Formula; Space group; Method; Remark; Result
SrGa2Te4; Cccm; HSE06 + spin-orbit coupling; -; "undoped Seebeck coefficient (a, 600 K) -61 μV/K; undoped Seebeck coefficient (a, 900 K) -106 μV/K; undoped Seebeck coefficient (b, 600 K) -446 μV/K; undoped Seebeck coefficient (b, 900 K) -308 μV/K; undoped Seebeck coefficient (c, 600 K) -563 μV/K; undoped Seebeck coefficient (c, 900 K) -387 μV/K"
LaAs2; P21/c; r2SCAN + spin-orbit coupling; The undoped crystal's own electrons and holes change the coefficient by 10 μV/K or more up to 10¹⁸ per cm³ at 300 K, up to 10¹⁹ at 600 K and up to 10²⁰ at 900 K, and the second set's often at heavier doping and lower temperature too. Those values, of which some even have their sign reversed, hang on the gap, and on giving electrons and holes the same relaxation time. r2SCAN usually makes a gap too narrow. HSE06 gives these bands a gap of 0.37 eV; "undoped Seebeck coefficient (third, 300 K) -301 μV/K; undoped Seebeck coefficient (third, 600 K) -144 μV/K; undoped Seebeck coefficient (third, 900 K) -77 μV/K"
monoclinic Na5GaGe2; P2_1/m; HSE06 + spin-orbit coupling; -; "undoped Seebeck coefficient (best conducting, 300 K) -377 μV/K; undoped Seebeck coefficient (best conducting, 600 K) -292 μV/K; undoped Seebeck coefficient (best conducting, 900 K) -234 μV/K; undoped Seebeck coefficient (second, 300 K) -536 μV/K; undoped Seebeck coefficient (second, 600 K) -230 μV/K; undoped Seebeck coefficient (second, 900 K) -176 μV/K"
orthorhombic Pd2Sb; Cmc2_1; HSE06 + spin-orbit coupling; -; "undoped Seebeck coefficient (c, 300 K) -11 μV/K; undoped Seebeck coefficient (c, 600 K) -13 μV/K; undoped Seebeck coefficient (c, 900 K) -8 μV/K"
monoclinic Y3SbO3; C2/m; r2SCAN + spin-orbit coupling; The undoped crystal's own electrons and holes change the coefficient by 10 μV/K or more up to 10¹⁸ per cm³ at 600 K and up to 10¹⁹ at 900 K, and the second set's often at heavier doping and lower temperature too. Those values hang on the gap, and on giving electrons and holes the same relaxation time. r2SCAN usually makes a gap too narrow. HSE06 gives these bands a gap of 0.95 eV; "undoped Seebeck coefficient (600 K) 547 μV/K; undoped Seebeck coefficient (900 K) 397 μV/K"
BaYCuTe2S; Cmcm; r2SCAN + spin-orbit coupling; The undoped crystal's own electrons and holes change the coefficient by 10 μV/K or more up to 10¹⁹ per cm³ at 900 K, and the second set's often at heavier doping and lower temperature too. Those values hang on the gap, and on giving electrons and holes the same relaxation time. r2SCAN usually makes a gap too narrow. HSE06 gives these bands a gap of 1.06 eV; "undoped Seebeck coefficient (a, 600 K) -108 μV/K; undoped Seebeck coefficient (a, 900 K) -117 μV/K; undoped Seebeck coefficient (b, 600 K) -18 μV/K; undoped Seebeck coefficient (b, 900 K) -12 μV/K; undoped Seebeck coefficient (c, 600 K) -312 μV/K; undoped Seebeck coefficient (c, 900 K) -257 μV/K"
trigonal BaCa2As2; P-3m1; r2SCAN + spin-orbit coupling; -; undoped Seebeck coefficient (900 K) -819 μV/K
tetragonal BaSr3Sb2O; I4mm; HSE06 + spin-orbit coupling; -; "undoped Seebeck coefficient (a, 600 K) -120 μV/K; undoped Seebeck coefficient (a, 900 K) -127 μV/K; undoped Seebeck coefficient (c, 600 K) -936 μV/K; undoped Seebeck coefficient (c, 900 K) -600 μV/K"